Simulation summary

[LDA] InGa2Al2As5 in Cm: E_f = -0.36 eV/atom